DFT results

compound	symmetry	case	method	remark	mean electron effective mass [electron masses]	lab value
ScGaAl₄N₆	Cm, monoclinic	-	LAK	-	0.32	-
GaAl₂B₃N₆	P-6m2, hexagonal	-	r2SCAN+D3(BJ)	-	0.87	-
ScNbO4	P-4m2	-	DFT-PBE	doubtful	0.63	-
GeSiO₄	P2₁, monoclinic	-	DFT (r2SCAN)	-	0.58	-
SbFeO₃	R3m, rhombohedral	-0.75% uniaxial strain along [0001]	DFT (r2SCAN)	-	2.69	-
Ca3SbPO8	R3m	on the lattice of Ca3AsPO8	DFT-PBE	-	0.45	-
pyrargyrite (Ag₃SbS₃)	R3c, rhombohedral	at 0.5 GPa	PW91	-	0.43	-
HfGeO₄	P-4m2, tetragonal	at 3 GPa	DFT (r2SCAN)	-	0.29	-
fluorite-type MgF₂	-	-	vdW-DF-cx	-	0.49	-
La₂YAlO₆	P3m1, trigonal	-	DFT-PBEsol	-	0.61	-
Be₅S₄Se	I-4m2, tetragonal	-	DFT-PBEsol	doubtful	0.37	-
HfZrO₄	Pc, monoclinic	-	DFT-PBEsol	-	1.87	-
Cu2InAlO4	C2/m	-	vdW-DF-cx	-	0.48	-
Cd₃MnSe₄	Pmm2, orthorhombic	-	r2SCAN+rVV10	-	0.14	-
SnSi5Ge6	Pm	+1.6% uniaxial strain along [100]	GLLB-SC	doubtful: the k-points may have missed a band edge, or a crossing of bands	0.36	-
PbBeS2	P3m1	-	DFT (r2SCAN)	-	0.54	-
Sc₂PbZrO₆	Pmn2₁, orthorhombic	+4.5% uniaxial strain along [100]	DFT-PBE	doubtful	2.46	-
CaCdF₄	P4/mmm, tetragonal	-1.6% biaxial strain in the (100) plane	MS2	-	0.50	-
3C-SiC	-	+0.75% uniaxial strain along [110]	DFT-PBE	doubtful: the result may have an error that comes from the set-up or the analysis	0.30	unstrained SiC (3C, F-43m): electron mass = 0.32 m_e (conductivity)
Na₂AlBZrO₆	R3m, rhombohedral	-	DFT-PBE	-	0.49	-
Pb₂ZrTiO₆	Pmm2, orthorhombic	-	r2SCAN+rVV10	doubtful	1.10	-
Cs2Al2SO3	R-3m	+1.5% biaxial strain in the (0001) plane	DFT (LDA)	-	0.33	-
Sb₂AsPO₁₀	C2, monoclinic	-	DFT-PBE	-	0.53	-
CdZnSSe	P3m1, trigonal	on the lattice of MgZnSSe	rSCAN	-	0.15	-
Cd₂MgWO₆	I4/m, tetragonal	on the lattice of Sr2MgWO6	DFT-PBE	-	0.29	-
ScAlN₂	P3m1, trigonal	-3.6% uniaxial strain along [11-20]	GLLB-SC	-	0.34	-
B₆N₅As	R32, rhombohedral	at 1.5 GPa	GFN1-xTB (tight binding)	-	0.84	-
La4Y2O9	C2/m	-1.5% biaxial strain in the (100) plane	RPBE	doubtful	1.43	-
GaB₄P₅	Cm, monoclinic	-	PBE+D3(BJ)	-	0.30	-
beta-Si₃N₄	-	+1.5% uniaxial strain along [0001], other dimensions held	DFT-PBEsol	-	0.49	Si3N4 (amorphous): electron mass = 0.5 m_e (film, approximate value)
Ba₂ZrPbO₆	P4/mmm, tetragonal	-	DFT (r2SCAN)	-	0.22	-
In₂Ga₃AsN₄	P1, triclinic	+0.8% uniaxial strain along [001]	DFT (r2SCAN)	-	0.07	-